{"formula": "free-standing (100) slab of antipolar orthorhombic (Pbca) HfO2 with 6 cation layers", "case": "indexing cell 10.0 Å × 5.2 Å × 5.0 Å, O-to-NH substitution density of 1 per 26 Å² per side", "xc": "r²SCAN+rVV10", "remark": "not checked against measurements", "avg. bond length of surface O (CN = 4) [angstrom]": 2.18, "average Bader charge of 4-fold coordinated surface O [e]": -1.35}
{"formula": "amorphous mixed oxide of indium, gallium and zinc in the atomic proportions 4:2:3", "case": "In atom (with a share of the trapped electrons; neighbours O at 2.06, 2.24 and 2.29 Å; H at 2.13 Å; nearest metal In at 2.75 Å; 1.7 Å from the defect) at an O vacancy holding one H (charge -1; as H on metal; the missing O was bonded to 3 In; nearest metals In at 1.7 Å, In at 2.1 Å, In at 2.3 Å, Ga at 3.0 Å and Zn at 3.1 Å)", "xc": "r²SCAN", "remark": "such values missed their lab check, which had only other elements; a learned potential made the glass; it may ionize in a larger cell; metals trap two of the electrons, and in HSE06 such forms are almost never as stable as charge +1", "QCC C_Q for In-115 [MHz]": -313, "EFG tensor asymmetry": 0.58}